Simulation summary

Q: What does CCSD(T)//ωB97X-D3(BJ) give for the vapor-phase conversion of RuF5 and GeH4 into RuHF4 and GeH3F by exchange of ligands (remark: not checked against measurements)?
A: The Δ_rH(298 K) is -150.7 kJ/mol.

Task: estimate the CCSD(T)//ωB97X-D3(BJ) result for gas-phase abstraction from Sn(CH3)4 by atomic hydrogen to form Sn(CH2)(CH3)3 and H2.
Answer: Δ_rH(298 K) -7.3 kJ/mol

Task: estimate the PW6B95-D3(BJ)//ωB97X-D3(BJ) result for the gas-phase proton-transfer reaction MoBr4 + H2O2 → Mo(OOH)Br3 + HBr (remark: the same calculation in ωB97M-V missed its lab check on transition metals' reaction enthalpies).
Answer: Δ_rH(298 K) 10.9 kJ/mol

Q: What does ωB97M-V//ωB97X-D3(BJ) give for the gas-phase oxidative addition Mo(CH2CHCHCH2)2 + NH3 → MoH(CH2CHCHCH2)2(NH2) (remark: this method missed its lab check on transition metals' reaction enthalpies)?
A: The Δ_rH(298 K) is -92.6 kJ/mol, the Gibbs free energy of the products relative to the reactants at 100 °C and 1 bar is -26.2 kJ/mol, the Gibbs free energy of the products relative to the reactants at 200 °C and 1 bar is -8.5 kJ/mol, the Gibbs free energy of the products relative to the reactants at 300 °C and 1 bar is 9.1 kJ/mol and the Gibbs free energy of the products relative to the reactants at 400 °C and 1 bar is 26.4 kJ/mol.

Q: What does PBE0-D3(BJ)//ωB97X-D3(BJ) give for the vapor-phase conversion of PtCl2(CO) into PtHCl2F(CO) via HF oxidative addition (remark: the same calculation in ωB97M-V missed its lab check on transition metals' reaction enthalpies; a species has a lower, rearranged form)?
A: The Δ_rH(298 K) is 61.9 kJ/mol.

Task: estimate the ωB97M-V//ωB97X-D3(BJ) result for the gas-phase reaction RuCp2 + Si(OH)(OSiH3)3 → RuCp(OH) + Si(OSiH3)3(cyclo[CHCHCHCHCH]) (second reactant: a molecular model of a lone silanol; surface modeled: silica) (remark: not checked against measurements).
Answer: Δ_rH(298 K) 352.2 kJ/mol, Gibbs free energy of the products relative to the reactants at 100 °C and 1 bar 343.0 kJ/mol, Gibbs free energy of the products relative to the reactants at 200 °C and 1 bar 340.4 kJ/mol, Gibbs free energy of the products relative to the reactants at 300 °C and 1 bar 337.7 kJ/mol and Gibbs free energy of the products relative to the reactants at 400 °C and 1 bar 335.1 kJ/mol

Q: What does PBE0-D3(BJ)//ωB97X-D3(BJ) give for the gas-phase reaction VOCl3 + SiH3N(CH3)2 → VO(N(CH3)2)Cl2 + SiH3Cl (remark: not checked against measurements)?
A: The Δ_rH(298 K) is -61.6 kJ/mol.

Q: What does CCSD(T)//ωB97X-D3(BJ) give for the gas-phase proton-transfer reaction TiFI3 + HI → TiI4 + HF (remark: the same calculation in ωB97M-V missed its lab check on transition metals' reaction enthalpies)?
A: The Δ_rH(298 K) is 11.7 kJ/mol.

Task: estimate the PBE0-D3(BJ)//ωB97X-D3(BJ) result for the gas-phase protolysis MgCp2 + HI → MgCpI + CpH.
Answer: Δ_rH(298 K) -51.1 kJ/mol

Q: What does r2SCAN-D4//ωB97X-D3(BJ) give for the gas-phase abstraction Cu(P(CH3)3)Cp + O → Cu(P(CH2)(CH3)2)Cp + OH (remark: the same calculation in ωB97M-V missed its lab check on transition metals' reaction enthalpies)?
A: The Δ_rH(298 K) is -39.2 kJ/mol.

Task: estimate the ωB97M-V//ωB97X-D3(BJ) result for the gas-phase protolysis Cu(P(CH3)3)(acac) + HCl → Cu(P(CH3)3)Cl + Hacac (Hacac: acetylacetone (enol), acac: acetylacetonate) (remark: this method missed its lab check on transition metals' reaction enthalpies).
Answer: Δ_rH(298 K) -47.9 kJ/mol, Gibbs free energy of the products relative to the reactants at 100 °C and 1 bar -54.9 kJ/mol, Gibbs free energy of the products relative to the reactants at 200 °C and 1 bar -57.2 kJ/mol, Gibbs free energy of the products relative to the reactants at 300 °C and 1 bar -59.3 kJ/mol and Gibbs free energy of the products relative to the reactants at 400 °C and 1 bar -61.4 kJ/mol

Q: What does ωB97M-V//ωB97X-D3(BJ) give for the gas-phase proton-transfer reaction Hf(CH3O)4 + HI → Hf(CH3O)3I + CH3OH (remark: this method missed its lab check on transition metals' reaction enthalpies)?
A: The Δ_rH(298 K) is -25.1 kJ/mol, the Gibbs free energy of the products relative to the reactants at 100 °C and 1 bar is -30.5 kJ/mol, the Gibbs free energy of the products relative to the reactants at 200 °C and 1 bar is -32.9 kJ/mol, the Gibbs free energy of the products relative to the reactants at 300 °C and 1 bar is -35.2 kJ/mol and the Gibbs free energy of the products relative to the reactants at 400 °C and 1 bar is -37.6 kJ/mol.

Task: estimate the ωB97M-V//ωB97X-D3(BJ) result for the gas-phase protolysis Nb((CH3)3CN)(N(CH3)2)3 + (CH3)3CNH2 → Nb((CH3)3CNH)((CH3)3CN)(N(CH3)2)2 + HN(CH3)2 (remark: this method missed its lab check on transition metals' reaction enthalpies).
Answer: Δ_rH(298 K) -1.7 kJ/mol, Gibbs free energy of the products relative to the reactants at 100 °C and 1 bar -0.7 kJ/mol, Gibbs free energy of the products relative to the reactants at 200 °C and 1 bar 0.2 kJ/mol, Gibbs free energy of the products relative to the reactants at 300 °C and 1 bar 1.2 kJ/mol and Gibbs free energy of the products relative to the reactants at 400 °C and 1 bar 2.3 kJ/mol

Q: What does PBE0-D3(BJ)//ωB97X-D3(BJ) give for the gas-phase abstraction TaH3Cp2 + CH3 → TaH2Cp2 + CH4 (remark: the same calculation in ωB97M-V missed its lab check on transition metals' reaction enthalpies; strong spin-orbit coupling is left out)?
A: The Δ_rH(298 K) is -171.0 kJ/mol.

Q: What does CCSD(T)//ωB97X-D3(BJ) give for the gas-phase insertion reaction of SiHCl with MoO2Br2 giving MoO2(SiHBrCl)Br (remark: the same calculation in ωB97M-V missed its lab check on transition metals' reaction enthalpies; a species has a lower, rearranged form)?
A: The Δ_rH(298 K) is -156.4 kJ/mol.

Q: What does PW6B95-D3(BJ)//ωB97X-D3(BJ) give for the gas-phase reaction CoCp(CO)2 + Si(OCH3)(OSiH3)3 → Co(CH3O)(CO)2 + Si(OSiH3)3(cyclo[CHCHCHCHCH]) (second reactant: a molecular model of a methoxy group; surface modeled: silica) (remark: not checked against measurements)?
A: The Δ_rH(298 K) is 224.6 kJ/mol.

Q: What does CCSD(T)//ωB97X-D3(BJ) give for the vapor-phase conversion of SiBr4 and Al(C2H5)3 into SiBr3CH2CH3 and Al(C2H5)2Br by exchange of ligands (remark: not checked against measurements)?
A: The Δ_rH(298 K) is -127.2 kJ/mol.

Q: What does PBE0-D3(BJ)//ωB97X-D3(BJ) give for the gas-phase proton-transfer reaction AlCl2F + HF → AlClF2 + HCl?
A: The Δ_rH(298 K) is -19.2 kJ/mol.

Q: What does r2SCAN-D4//ωB97X-D3(BJ) give for the gas-phase ligand exchange Hf(N(CH3)2)4 + AlI3 → Hf(N(CH3)2)3I + Al(N(CH3)2)I2 (remark: not checked against measurements)?
A: The Δ_rH(298 K) is -70.1 kJ/mol.

Q: What does ωB97M-V//ωB97X-D3(BJ) give for the gas-phase proton-transfer reaction WOF3I + HI → WOF2I2 + HF (remark: this method missed its lab check on transition metals' reaction enthalpies)?
A: The Δ_rH(298 K) is 34.5 kJ/mol, the Gibbs free energy of the products relative to the reactants at 100 °C and 1 bar is 38.8 kJ/mol, the Gibbs free energy of the products relative to the reactants at 200 °C and 1 bar is 40.2 kJ/mol, the Gibbs free energy of the products relative to the reactants at 300 °C and 1 bar is 41.5 kJ/mol and the Gibbs free energy of the products relative to the reactants at 400 °C and 1 bar is 42.9 kJ/mol.

Task: estimate the PW6B95-D3(BJ)//ωB97X-D3(BJ) result for the vapor-phase conversion of RhH(CO)3 into RhH2(CH3O)(CO)3 via CH3OH oxidative addition (remark: the same calculation in ωB97M-V missed its lab check on transition metals' reaction enthalpies).
Answer: Δ_rH(298 K) 86.6 kJ/mol

Q: What does ωB97M-V//ωB97X-D3(BJ) give for the gas-phase proton-transfer reaction SiBr3I + HI → SiBr2I2 + HBr?
A: The Δ_rH(298 K) is 12.1 kJ/mol, the Gibbs free energy of the products relative to the reactants at 100 °C and 1 bar is 11.4 kJ/mol, the Gibbs free energy of the products relative to the reactants at 200 °C and 1 bar is 11.4 kJ/mol, the Gibbs free energy of the products relative to the reactants at 300 °C and 1 bar is 11.4 kJ/mol and the Gibbs free energy of the products relative to the reactants at 400 °C and 1 bar is 11.4 kJ/mol.

Task: estimate the ωB97M-V//ωB97X-D3(BJ) result for the gas-phase proton-transfer reaction SiCl(CH3)3 + HBr → SiBrCl(CH3)2 + CH4.
Answer: Δ_rH(298 K) -93.8 kJ/mol, Gibbs free energy of the products relative to the reactants at 100 °C and 1 bar -94.5 kJ/mol, Gibbs free energy of the products relative to the reactants at 200 °C and 1 bar -94.4 kJ/mol, Gibbs free energy of the products relative to the reactants at 300 °C and 1 bar -94.1 kJ/mol and Gibbs free energy of the products relative to the reactants at 400 °C and 1 bar -93.7 kJ/mol

Q: What does PBE0-D3(BJ)//ωB97X-D3(BJ) give for Co(acac)2 + SiH2Cl2 → Co(SiHCl2)(acac) + Hacac (gas-phase silylation) (Hacac: acetylacetone (enol), acac: acetylacetonate) (remark: not checked against measurements)?
A: The Δ_rH(298 K) is 148.4 kJ/mol.

Task: estimate the r2SCAN-D4//ωB97X-D3(BJ) result for the gas-phase ligand exchange MoO2(acac)2 + Al(CH3)2Cl → MoO2(acac)Cl + Al(acac)(CH3)2 (acac: acetylacetonate) (remark: not checked against measurements).
Answer: Δ_rH(298 K) -80.9 kJ/mol

Task: estimate the PW6B95-D3(BJ)//ωB97X-D3(BJ) result for the gas-phase insertion reaction of SiHCl with MoOCl4 giving MoO(SiHCl2)Cl3 (remark: the same calculation in ωB97M-V missed its lab check on transition metals' reaction enthalpies).
Answer: Δ_rH(298 K) -257.4 kJ/mol

Task: estimate the r2SCAN-D4//ωB97X-D3(BJ) result for the gas-phase protolysis WOF4 + CH3SH → WO(CH3S)F3 + HF (remark: the same calculation in ωB97M-V missed its lab check on transition metals' reaction enthalpies).
Answer: Δ_rH(298 K) 53.7 kJ/mol